Formula & Symmetry & System & Theory & Remark & Result \\
\hline
wurtzite BeO & P63mc & F on O's site next to F on O's site & PBE0 & - & association energy (isolated defects minus complex) for F$_\text{O}$[+1] + F$_\text{O}$[+1] ⇌ (F$_\text{O}$–F$_\text{O}$)[+2] -0.72 eV; association energy (isolated defects minus complex) for F$_\text{O}$[-1] + F$_\text{O}$[+1] ⇌ (F$_\text{O}$–F$_\text{O}$)[0] 1.43 eV; association energy (isolated defects minus complex) for F$_\text{O}$[-1] + F$_\text{O}$[-1] ⇌ (F$_\text{O}$–F$_\text{O}$)[-2] 0.60 eV \\
gamma-Ge$_3$N$_4$ & No. 227 & O$_\text{N}$ center & HSE & further charges may be stable & (+1/-1) charge transition level above the VBM 3.38 eV; (+1/-1) charge transition level below the CBM 0.06 eV \\
Y$_2$(CN$_2$)$_3$ & No. 12 & S$_\text{N}$ center, Wyckoff site 4i, x = 0.01, y = 0, z = 0.24 & HSE & - & (+1/-1) charge transition level above the VBM 2.50 eV; (+1/-1) charge transition level below the CBM 1.07 eV \\
stannite-type CuZn$_2$GaS$_4$ & - & (101)-oriented surface, terminated by a half layer of Cu, with S beneath & r²SCAN & - & displacement of surface copper atoms away from the middle of the slab -0.85 angstrom \\
NaAlI4 & Pnma & (011) surface, ending in I over I and I, from the bulk band edges & r2SCAN+rVV10 & - & E$_{vac}$ − E$_{CBM}$ 2.6 eV \\
Hf$_7$ZrO$_{16}$ & No. 2 & (100)-oriented surface, terminated by 2 O, with 2 O and Hf$_2$O$_2$ beneath & r²SCAN & - & direction-averaged surface stress (tensile positive) -0.1 N/m \\
BaY$_2$CoO$_5$ & No. 62 & (100)-oriented surface, terminated by 2 O, with Y beneath & r2SCAN+U & - & μ$_{loc}$ (topmost Co atoms) 2.47 μ_B \\
Sc$_3$ZnN & No. 221 & (111)-oriented surface, terminated by a half layer of N, with Sc$_3$Zn beneath & r²SCAN & - & specific surface energy 2.0 J/m^2 \\
Ba$_3$Al$_4$O$_9$ & No. 2 & Al$_\text{i}$ center & r2SCAN with HSE06 band edges & further charges may be stable & number of unpaired electrons in the +3 charge state 0.00; number of unpaired electrons in the +2 charge state 1; number of unpaired electrons in the +1 charge state 0.00 \\
Mo$_2$SeS$_3$ & No. 187 & V$_\text{Se}$[0] center, Se-rich limit & r2SCAN+rVV10 & - & formation energy of the unrelaxed defect 2.78 eV; change in total magnetic moment 0.0 μ_B \\
Ni0.5Zn1.5P2O7 & C2/m & random alloy & r2SCAN+U & - & cell volume per atom 11 Å^3/atom \\
sillimanite (Al2SiO5) & Pnma & B on Si's site, in the growth that favours it most & r2SCAN with HSE06 band edges & further charges may be stable & formation energy at the VBM for charge state 0 2.45 eV; formation energy at the VBM for charge state -1 4.25 eV \\
baddeleyite-type HfO$_2$ & - & Al$_\text{Hf}$-Nb$_\text{Hf}$ & PBE0 & - & (+1/0) charge transition level above the VBM 1.00 eV; (0/-1) charge transition level above the VBM 4.49 eV; (-1/-2) charge transition level above the VBM 5.09 eV \\
Co7NiSi16 & Fm-3m & dilute Sr solute & r²SCAN & it replaces Si & solution energy referenced to the solute chemical potential at saturation 5.41 eV; solute-induced volume change 20.1 Å³ per solute atom \\
Y$_2$(SO$_4$)$_3$ & No. 167 & (01$\bar{1}$2)-oriented surface, O-terminated, with SO$_2$ beneath & r²SCAN & - & offset of occupied surface levels above the VB edge 0.60 eV; depth of empty surface states below the conduction band minimum 0.21 eV; direction-averaged surface stress (tensile positive) 0.6 N/m \\
LaB$_2$C$_2$ & No. 127 & dilute Cu impurity & r²SCAN & it replaces B; with a chemical potential of -0.83 eV for the replaced atom & enthalpy of dissolution of the solute from its elemental form 2.44 eV \\